Compound  Space group  Case  Method  Remark  Result
LiSb(PO4)2  C2/m  -  HSE  -  computed least direct gap 4.86 eV
Hg3Cd8MoTe8Se4  Cm  (130) surface  r²SCAN+rVV10  -  surface energy 0.3 J/m²
MnMoO4  C2/m  -  r²SCAN+U  -  largest atomic moment 4.12 μB; magnetisation 0.00 T; lead of parallel spins over the best other order -3 meV per magnetic atom
triclinic Rb3W2O8  P-1  -  r²SCAN  -  net moment 0.0 μB per atom
TmAlO3 perovskite  -  -  HSE  4f moments left out  net moment 0.0 μB per atom
hexagonal Mg2Ni3Pt(10-12) slab  P6_3/mmc  -  r²SCAN  -  surface energy 1.8 J/m²
monoclinic NiPd3Ge4  P2_1/m  -  r²SCAN  -  net moment 0.0 μB per atom
cubic MgNi2Ga  Fm-3m  -  r²SCAN  -  density 7.02 g/cm³; energy above competing phases 41 meV/atom; cohesive energy 3.76 eV/atom; states at Fermi level 0.56 per eV per atom
monoclinic lanthanum yttriate(010) slab  Cm  -  r²SCAN  -  surface energy 1.2 J/m²
beta-NaFeO2-type magnesium silicon nitride(100) slab  -  -  r²SCAN  on (100), C next to Mg, H to Mg and N  barrier to splitting gaseous CH4 in r2SCAN 0.29 eV; barrier to splitting adsorbed CH4 in r2SCAN 0.51 eV; transition-state energy for splitting CH4 in r2SCAN 0.29 eV
monoclinic germanium monoarsenide(001) slab  C2/c  -  r²SCAN  -  ionization potential 5.4 eV
triclinic Ba2PdH4  P1  -  r²SCAN+rVV10  -  volume 18 Å³ per atom